DFT results

According to r²SCAN, Hf₃ZrO₈ (space group P1) has a net magnetic moment of 0.00 μB per atom.
At the r²SCAN level, SbTe₄ (space group C2/m) shows a spin polarisation of the current, negative for the minority spin of 0.00 %, a lowest plasma frequency of any direction of 4.05 eV, a highest plasma frequency of any direction of 5.32 eV, a resistivity times mean free path of 19.2 10⁻¹⁶ Ω m², a resistivity times mean free path, along the best axis of 15.8 10⁻¹⁶ Ω m² and a resistivity times mean free path, along the worst axis of 22.6 10⁻¹⁶ Ω m².
According to r²SCAN, Ba3C6F5 (space group P3m1) has a density of 4.68 g/cm³, an energy above competing phases of 47 meV/atom, a cohesive energy of 6.24 eV/atom and a states at Fermi level of 0.12 per eV per atom.
At the HSE level, CsNdO₂ (space group P6₃/mmc) (remark: 4f levels left out) shows a calculated least direct gap of 4.32 eV and a calculated band gap with spin-orbit coupling of 4.21 eV.
According to r2SCAN+rVV10, Cs₂BeGeTe₄ (space group Fddd) has a density of 4.59 g/cm³, an energy above competing phases of 34 meV/atom and a cohesive energy of 3.12 eV/atom.
According to HSE, Pb₂SnGeTe₄ (space group Cm) has a calculated least direct gap of 0.82 eV.
At the r²SCAN level, SnAsTe₃ (space group P2₁/m) shows a formation energy of -0.07 eV per atom.
At the r2SCAN's bands fitted to HSE06's (with spin-orbit coupling) level, AgCuBeSnTe₄ (space group I4̄) (temperature: 600, bands: hse06, carriers: electrons, doping: 19) shows a band gap of the bands used, in HSE06 with spin-orbit coupling of 0.68 eV.